{"compound": "AgBeNaSe4Si", "space_group": "I-4, tetragonal", "method": "WC", "remark": "doubtful: it includes the strain energy of another functional's geometry", "ΔH_mix relative to BeAg2SiSe4 (I-4) and BeNa2SiSe4 (I-4) [meV per atom]": 29.06}